Calculated properties

When ScSbTe (Pnma, #62) is calculated with G₀W₀@HSE06 with spin-orbit coupling, the signed inversion gap at the G0W0 level (negative when bands are inverted) is 0.74 eV and the G₀W₀ margin of the topological class is 0.74 eV.
We ran G₀W₀@HSE06 with spin-orbit coupling on rock-salt PbTe and found that its signed inversion gap at the G0W0 level (negative when bands are inverted) is 0.36 eV and its G₀W₀ margin of the topological class is 0.36 eV.
We ran G₀W₀@HSE06 with spin-orbit coupling on Ga2Te5 (I4/m, #87) and found that its signed inversion gap at the G0W0 level (negative when bands are inverted) is 2.14 eV and its G₀W₀ margin of the topological class is 2.14 eV.
We ran G₀W₀@HSE06 with spin-orbit coupling on hexagonal Ge2Sb2Te5 (P-3m1) and found that its signed inversion gap at the G0W0 level (negative when bands are inverted) is -0.64 eV and its G₀W₀ margin of the topological class is 0.64 eV.
When Rb3AuPb4 (Pmmn, #59) is calculated with G₀W₀@HSE06 with spin-orbit coupling, the signed inversion gap at the G0W0 level (negative when bands are inverted) is 1.03 eV and the G₀W₀ margin of the topological class is 1.03 eV.
We ran G₀W₀@HSE06 with spin-orbit coupling on PbS3 (P21/m, #11) and found that its signed inversion gap at the G0W0 level (negative when bands are inverted) is 1.06 eV and its G₀W₀ margin of the topological class is 1.06 eV.
When arsenopyrite-type RuSbTe (P21/c) is calculated with G₀W₀@HSE06 with spin-orbit coupling, the signed inversion gap at the G0W0 level (negative when bands are inverted) is 1.22 eV and the G₀W₀ margin of the topological class is 1.22 eV.
We ran G₀W₀@HSE06 with spin-orbit coupling on In2GeTe (I-42d) and found that its signed inversion gap at the G0W0 level (negative when bands are inverted) is 0.49 eV and its G₀W₀ margin of the topological class is 0.49 eV.
We ran G₀W₀@HSE06 with spin-orbit coupling on In2GeSe (I-42d, #122) and found that its signed inversion gap at the G0W0 level (negative when bands are inverted) is 0.49 eV and its G₀W₀ margin of the topological class is 0.49 eV.
We ran G₀W₀@HSE06 with spin-orbit coupling on InAsTe3 (P21/m, #11) and found that its signed inversion gap at the G0W0 level (negative when bands are inverted) is 0.59 eV and its G₀W₀ margin of the topological class is 0.59 eV.
When BaPtAs2 (Cmcm) is calculated with G₀W₀@HSE06 with spin-orbit coupling, the signed inversion gap at the G0W0 level (negative when bands are inverted) is 0.50 eV and the G₀W₀ margin of the topological class is 0.50 eV.
When ordered MgSn0.5Si0.5N2 (I-42m, #121) is calculated with G₀W₀@HSE06 with spin-orbit coupling, the signed inversion gap at the G0W0 level (negative when bands are inverted) is 3.96 eV and the G₀W₀ margin of the topological class is 3.96 eV.
We ran G₀W₀@HSE06 with spin-orbit coupling on Bi2In2Te5 (P-3m1, #164) and found that its signed inversion gap at the G0W0 level (negative when bands are inverted) is 0.51 eV and its G₀W₀ margin of the topological class is 0.51 eV.
We ran G₀W₀@HSE06 with spin-orbit coupling on HfAsTe (Immm, #71) and found that its signed inversion gap at the G0W0 level (negative when bands are inverted) is -1.88 eV and its G₀W₀ margin of the topological class is 1.88 eV.
When Li2InBi (Fm-3m, #225) is calculated with G₀W₀@HSE06 with spin-orbit coupling, the signed inversion gap at the G0W0 level (negative when bands are inverted) is -0.69 eV and the G₀W₀ margin of the topological class is 0.60 eV.
When GeTe2 (I-42d) is calculated with G₀W₀@HSE06 with spin-orbit coupling, the signed inversion gap at the G0W0 level (negative when bands are inverted) is 1.38 eV and the G₀W₀ margin of the topological class is 1.38 eV.
When AgCd2InSe4 (I-42m) is calculated with G₀W₀@HSE06 with spin-orbit coupling, the signed inversion gap at the G0W0 level (negative when bands are inverted) is 1.46 eV and the G₀W₀ margin of the topological class is 1.46 eV.
We ran G₀W₀@HSE06 with spin-orbit coupling on Rb2Sb2Te5 (P-1) and found that its signed inversion gap at the G0W0 level (negative when bands are inverted) is 1.07 eV and its G₀W₀ margin of the topological class is 1.07 eV.
When tetragonal BaZn2As2 is calculated with G₀W₀@HSE06 with spin-orbit coupling, the signed inversion gap at the G0W0 level (negative when bands are inverted) is 0.99 eV and the G₀W₀ margin of the topological class is 0.99 eV.
When K2SiAs2 (Ibam, #72) is calculated with G₀W₀@HSE06 with spin-orbit coupling, the signed inversion gap at the G0W0 level (negative when bands are inverted) is 2.76 eV and the G₀W₀ margin of the topological class is 2.76 eV.
When Si2Te (Cmcm, #63) is calculated with G₀W₀@HSE06 with spin-orbit coupling, the signed inversion gap at the G0W0 level (negative when bands are inverted) is 0.80 eV and the G₀W₀ margin of the topological class is 0.80 eV.
We ran G₀W₀@HSE06 with spin-orbit coupling on CaIn2As2 (P63/mmc) and found that its signed inversion gap at the G0W0 level (negative when bands are inverted) is 0.75 eV and its G₀W₀ margin of the topological class is 0.75 eV.
We ran G₀W₀@HSE06 with spin-orbit coupling on PdAs2 (Pa-3, #205) and found that its signed inversion gap at the G0W0 level (negative when bands are inverted) is 0.77 eV and its G₀W₀ margin of the topological class is 0.77 eV.
When orthorhombic MoGe2 is calculated with G₀W₀@HSE06 with spin-orbit coupling, the signed inversion gap at the G0W0 level (negative when bands are inverted) is -0.88 eV and the G₀W₀ margin of the topological class is 0.15 eV.